First-principles data

Y2Mo4O15 (P21/c), Zr on Y's site / HSE (remark: further charges may be stable) / (0/+1) level relative to the valence band maximum: 4.16 eV / (0/+1) level's depth below the conduction band minimum: 0.64 eV
C14 TaCo2 (P63/mmc), (10-11) surface, ending in half a plane of Co over 2 Co / r²SCAN / directionally averaged tensile surface stress: 2.8 N/m
ScBi3O6 (R-3, No. 148), N atom occupying an O lattice site, at (0.02, 0.17, 0.88), Wyckoff 18f, defect E_form minimized over allowed chemical potentials / r²SCAN with HSE06 band edges (remark: further charges may be stable) / formation energy with the Fermi level at midgap: 2.70 eV
Fe7C3(10-10) surface (P6_3mc, No. 186), Fe termination above 2 Fe / r²SCAN / directionally averaged tensile surface stress: 2.6 N/m
Ag3K3As2 (R-3m, No. 166), Sr atom occupying an Ag lattice site / r²SCAN+rVV10 with HSE06 band edges / unpaired electron count at charge +1: 0.00 / unpaired electron count at charge 0: 1
AgAsF7(001) surface (Pnma, No. 62), 2 F (out of AsF2) termination above F, As (out of AsF2) and F / r²SCAN / Ag magnetic moment (topmost sites, within atomic spheres): 0.42 μB
PbS3(102) surface (P2_1/m, No. 11), Pb (out of PbS) termination above S (out of PbS) and S / r²SCAN+rVV10 / Δz of surface Pb (positive away from the slab center): -0.05 Å
zinc-blende InP (F-43m), N on P's site next to Zn on In's site / r²SCAN (remark: at or just beyond a band edge in HSE06) / (−1/0) level relative to the valence band maximum: -0.38 eV
Ti4N5(110) surface (I4/m, No. 87), half a layer of N termination above Ti and N / r²SCAN / electron work function: 4.32 eV
Ca4SrBa15(100) surface (P4/mmm, No. 123), 10 Ba termination above Ba5SrCa4 and, on the other side, Ba5SrCa4 termination above 10 Ba / r²SCAN / γ_avg: 0.32 J m-2 / mean direction-averaged surface stress (tensile positive): 0.2 N/m
Sn3Te2S(001) surface (Immm, No. 71), half a layer of SnS termination above Sn / r²SCAN+rVV10 / surface energy γ: 0.38 J m-2
RhSrBa2O6(001) surface (C2/m, No. 12), half a layer of Sr termination above O / r²SCAN / surface energy γ: 0.98 J m-2
TaScS4 (P2/m, No. 10) / HSE / calculated single-layer band gap: 0.84 eV
BaTa2O6 (barium metatantalate) (P-31m, No. 162), neutral missing Ba atom, at the Ba-rich extreme / r²SCAN / energy of formation: 11.95 eV
Heusler Au2ZrIn (Fm-3m), (110) surface, ending in Au2ZrIn over Au2ZrIn / r²SCAN / surface energy γ: 1.14 J m-2
alpha-aluminium oxide, defect pair of a F atom occupying an O lattice site and a N atom occupying an O lattice site / HSE (remark: shallow levels aren't counted) / lowest stable charge state: -2 e
RhZnF6(0001) surface (R-3, No. 148), 3 F termination above Rh, from the bulk band edges / HSE / CBM depth below vacuum: 8.06 eV
InGeSe3 (P-31m), (10-13) surface, ending in Se over Se, Ge (out of GeSe), Se (out of GeSe), In, Se and Se, from the bulk band edges / r²SCAN+rVV10 / CBM depth below vacuum: 4.96 eV
PdBaTe (I4_1md, No. 109), Sb atom occupying a Te lattice site, optimal growth conditions for forming the defect / r²SCAN+rVV10 with HSE06 band edges (remark: further charges may be stable) / defect formation energy at the valence band maximum (q = -1): 1.55 eV
Sr3BO3As(0001) surface (P6_3/mmc, No. 194), half a layer of As termination above Sr / r²SCAN / energy of filled surface states above the top of the valence band: 1.45 eV / depth of empty surface states below the conduction band minimum: 0.89 eV / directionally averaged tensile surface stress: -0.4 N/m
LaY7O12 (I212121), neutral La vacancy, La-rich / r²SCAN / energy of formation: 13.14 eV
Cs2U2O7 (cesium diuranate) (C2/m, No. 12), (20-1) surface, O termination above O and U, from the bulk band edges / HSE / CBM depth below vacuum: 2.19 eV
bixbyite indium sesquioxide, W atom occupying an In lattice site / r²SCAN (remark: at or just beyond a band edge in HSE06) / (+2/+3) level relative to the valence band maximum: 1.94 eV
Al16Co7Ti6(100) surface (Fm-3m, No. 225), 4 Al termination above Ti4Co3 / r²SCAN / electron work function: 3.96 eV